Computed values

PET-OMat-S (machine-learned potential) run on TiNiGe₂ (Pmn2₁, no. 31) (remark: without LO-TO splitting) finished: highest optical phonon frequency at Γ = 294 cm⁻¹
SevenNet-l3i5 (machine-learned potential) run on SrCuMnAs2 (I-4m2) (remark: doubtful: it relaxed to a cell whose proportions differ from the given one's by over 8%; without LO-TO splitting) finished: highest optical phonon frequency at Γ = 213 cm⁻¹
PBEsol run on CuInF₄ (C2/m, no. 12) (remark: without LO-TO splitting) finished: highest optical phonon frequency at Γ = 485 cm⁻¹
rigid-ion Morse (force field) run on ZnSnO₃ (C2/m, no. 12) (remark: without LO-TO splitting) finished: highest optical phonon frequency at Γ = 786 cm⁻¹
PET-MAD-S 1.6 (machine-learned potential) run on Sn₂AsI (R3̄m, no. 166) (remark: without LO-TO splitting) finished: highest optical phonon frequency at Γ = 138 cm⁻¹
MACE-MPA-0 (machine-learned potential) run on Ni₃Zn₂Ga (P4/mmm, no. 123) (remark: without LO-TO splitting) finished: highest optical phonon frequency at Γ = 220 cm⁻¹
PBEsol run on RuCoCu₂ (P3m1, no. 156) (remark: without LO-TO splitting) finished: highest optical phonon frequency at Γ = 294 cm⁻¹
PBEsol run on PtAuSn₈ (C222, no. 21) (remark: without LO-TO splitting) finished: highest optical phonon frequency at Γ = 151 cm⁻¹
PBE run on Ga2AlAs2Sb (P3m1) (remark: without LO-TO splitting) finished: highest optical phonon frequency at Γ = 344 cm⁻¹
PET-OMAD-S (machine-learned potential) run on HfWCN (P3m1, no. 156) (remark: without LO-TO splitting) finished: highest optical phonon frequency at Γ = 723 cm⁻¹
PBEsol run on Al2NP (R3m) (remark: without LO-TO splitting) finished: highest optical phonon frequency at Γ = 640 cm⁻¹
MACE-MPA-0 (machine-learned potential) run on Li2TaNbO6 (Amm2) (remark: without LO-TO splitting) finished: highest optical phonon frequency at Γ = 821 cm⁻¹
MACE-MPA-0+D3(BJ) (machine-learned potential) run on BiSb₃Se₂Te₄ (Cm, no. 8) (remark: without LO-TO splitting) finished: highest optical phonon frequency at Γ = 179 cm⁻¹
PBEsol run on TaNbP₂ (Cm, no. 8) (remark: without LO-TO splitting) finished: highest optical phonon frequency at Γ = 431 cm⁻¹
PBE run on MgCdZn₂Te₄ (Cm, no. 8) (remark: without LO-TO splitting) finished: highest optical phonon frequency at Γ = 250 cm⁻¹
PET-MAD-S 1.6+D3(BJ) (machine-learned potential) run on SnPtS₄ (P2/m, no. 10) (remark: without LO-TO splitting) finished: highest optical phonon frequency at Γ = 338 cm⁻¹
LDA run on NiCo₂Ge₂ (P3m1, no. 156) (remark: without LO-TO splitting) finished: highest optical phonon frequency at Γ = 362 cm⁻¹
MACE-MPA-0 (machine-learned potential) run on TiGaSb (Fdd2) (remark: without LO-TO splitting) finished: highest optical phonon frequency at Γ = 195 cm⁻¹
r²SCAN run on Sc₄AlN₅ (C2/m, no. 12) (remark: without LO-TO splitting) finished: highest optical phonon frequency at Γ = 673 cm⁻¹
EAM (force field) run on CoPdNi (I4mm, no. 107) (remark: without LO-TO splitting) finished: highest optical phonon frequency at Γ = 255 cm⁻¹
MACE-MPA-0 (machine-learned potential) run on FeCoB₂ (Pmn2₁, no. 31) (remark: without LO-TO splitting) finished: highest optical phonon frequency at Γ = 709 cm⁻¹
PET-OMAD-S (machine-learned potential) run on AgCu₂Sn (P2₁/m, no. 11) (remark: without LO-TO splitting) finished: highest optical phonon frequency at Γ = 193 cm⁻¹
SevenNet-l3i5 (machine-learned potential) run on ZrWC (P3m1) (remark: without LO-TO splitting) finished: highest optical phonon frequency at Γ = 472 cm⁻¹
PET-OMat-S (machine-learned potential) run on Li2AgP (P63/mmc) (remark: without LO-TO splitting) finished: highest optical phonon frequency at Γ = 454 cm⁻¹